We ran HSE06-D3(BJ)//r²SCAN+rVV10 with a CCSD(T) cluster correction on the reaction O-H* + BCl3 + H2O → O-BCl2* + HCl + H2O (first ligand exchange) on α-cristobalite SiO₂(101) surface with 4.9 single silanol groups/nm² (simulation cell of area 1.63 nm²) (remark: r2SCAN+rVV10 missed its lab check on barriers) and found that its energy barrier from an intermediate is 0.52 eV, its E(TS) − E(separated reactants) is -1.29 eV, its reverse activation energy from an intermediate is 0.47 eV and its overall barrier height including desorption, max(Ej − Ei) over all states i and later states j is 1.07 eV.

We ran HSE06-D3(BJ)//r²SCAN+rVV10 with a CCSD(T) cluster correction on the etch step (*Si)(*SiF)2SiF + H2O(g) → (*Si)(*SiF)2Si(OH) + HF(g) (H2O replacing F) on F-terminated Si(110) (one F per surface Si atom) (in-plane cell area of 1.25 nm²) (remark: r2SCAN+rVV10 missed its lab check on barriers) and found that its forward barrier from the adsorbed state is 1.33 eV, its ΔE‡ measured from the separated reactants is 1.02 eV and its reverse barrier from the adsorbed products is 0.50 eV.

When the etch step (*Ge)2(*GeH)Ge• + CCl4(g) → (*Ge)2(*GeH)GeCl + CCl3(g) (the dangling bond taking Cl from CCl4) on H/Ge(100)-(2×1) with H-Ge-Ge-H dimers (in-plane cell area of 1.28 nm²) is calculated with HSE06-D3(BJ)//r²SCAN+rVV10 with a ωB97M-V cluster correction (remark: r2SCAN+rVV10 missed its lab check on barriers; semilocal DFT tends to lower or remove radicals' barriers), the forward barrier from the adsorbed state is 0.19 eV, the ΔE‡ measured from the separated reactants is -0.12 eV, the reverse barrier from the adsorbed products is 0.99 eV and the maximum energy increase from any state to any later state along the reaction path, counting desorption is 0.27 eV.

When the etch step (*Ge)2(*SiCl)GeCl → the surface without it + GeCl2(g) (GeCl2 leaving, with its neighbour's Cl; once the site has reacted with 1 Cl2) on bare Si0.5Ge0.5(100), with buckled dimers (p(2×2)) (1.22 nm² cell) is calculated with RPBE//r²SCAN+rVV10 (remark: r2SCAN+rVV10 missed its lab check on barriers; for the first to leave a perfect terrace; one random arrangement of the alloy; the products lie above the transition state; the saddle covers only part of the step; the saddle may be that of another motion), the reaction barrier height is 2.43 eV and the maximum energy increase from any state to any later state along the reaction path, counting desorption is 3.28 eV.